{"formula": "gas-phase reaction Ti(NMe2)3(OH) → Ti(NMe2)3 + OH", "xc": "a collision-limit estimate on ωB97M(2)//PBE0-D3(BJ)", "remark": "not checked against measurements", "upper limit of log10 k∞ (k∞ in s⁻¹) at 200 °C": -37.1, "upper limit of log10 k∞ (k∞ in s⁻¹) at 300 °C": -27.7, "upper limit of log10 k∞ (k∞ in s⁻¹) at 400 °C": -21.0}